Calculated properties

When the transition state in the aqueous oxidation of the Ge-H bond of GeH(GeH3)2-H (a cluster model of germanium) by H2O2 (1 further explicit water, etchant at 1 mol/L, one-step oxidation; at this point: Ge-O forms, H-O forms, Ge-H breaks and O-O breaks) is calculated with B3LYP-D4/C-PCM, the distance between the central Ge and the leaving H is 1.684 Å, the imag. freq. (abs. value) is 857 cm⁻¹, the germanium–oxygen separation along the forming bond is 2.947 Å and the bond angle between the attacking and departing groups is 8 degrees.

When the third transition state in the aqueous cleavage of the Ge-H bond of GeH3-H by OH⁻ (3 further explicit waters, etchant at 1 mol/L, associative path; at this point: H transfer) is calculated with B3LYP-D4/C-PCM, the distance between the central Ge and the leaving H is 3.404 Å and the imag. freq. (abs. value) is 944 cm⁻¹.

We ran B3LYP-D4/C-PCM on the transition state in the aqueous cleavage of the Ge-H bond of GeH(GeH3)2-H (a cluster model of germanium) by F⁻ with NH4⁺ (3 further explicit waters, etchant at 1 mol/L, its parts already together, direct path with no adduct; at this point: Ge-F forms, Ge-H breaks and H transfer) and found that its distance between the central Ge and the leaving H is 2.079 Å, its imag. freq. (abs. value) is 1054 cm⁻¹, its germanium–fluorine separation along the forming bond is 1.906 Å and its bond angle between the attacking and departing groups is 177 degrees.

We ran B3LYP-D4/C-PCM on the transition state in the aqueous oxidation of the Ge-H bond of GeH2(SiH3)-H (a cluster model of SiGe) by peracetic acid (3 further explicit waters, etchant at 1 mol/L, one-step oxidation; at this point: Ge-O forms, H-O forms, Ge-H breaks and O-O breaks) and found that its distance between the central Ge and the leaving H is 1.637 Å, its imag. freq. (abs. value) is 790 cm⁻¹, its germanium–oxygen separation along the forming bond is 2.976 Å and its bond angle between the attacking and departing groups is 10 degrees.

We ran B3LYP-D4/C-PCM on the intermediate in the aqueous oxidation of the Ge-H bond of Ge(SiH3)2F-H (a cluster model of SiGe) by HO2⁻ (3 further explicit waters, etchant at 1 mol/L, multistep oxidation; at this point: adduct) and found that its distance between the central Ge and the leaving H is 1.541 Å, its Ge–O bond distance (new bond) is 2.015 Å and its angle subtended at the central atom by the added group and the leaving group is 86 degrees.

We ran ωB97X-D3(BJ) on gaseous GeHBr3⁻ (doublet, anion of: tribromogermane) and found that its Ge–H interatomic distance is 1.554 Å, its shortest central atom–ligand distance d(Ge–Br) is 2.390 Å, its longest centre–ligand distance r_max(Ge–Br) is 2.525 Å, its min ∠Br-Ge-Br is 105 degrees, its widest Br–Ge–Br angle is 145 degrees and its narrowest Br–Ge–H angle is 96 degrees.

When the third transition state in the aqueous cleavage of the Ge-H bond of GeH(SiH3)(OH)-H (a cluster model of SiGe) by OH⁻ (3 further explicit waters, etchant at 1 mol/L, associative path; at this point: H transfer) is calculated with B3LYP-D4/C-PCM, the distance between the central Ge and the leaving H is 3.333 Å and the imag. freq. (abs. value) is 1206 cm⁻¹.

We ran ωB97X-D3(BJ) on gaseous GeH(OMe)2⁺ (singlet, cation of: hydridodimethoxogermanium) and found that its distance from central Ge to ligand H is 1.512 Å, its distance from central Ge to ligand O is 1.684 Å, its narrowest H–Ge–O angle is 119 degrees, its maximum bond angle θ(H-Ge-O) is 125 degrees and its oxygen–germanium–oxygen angle is 116 degrees.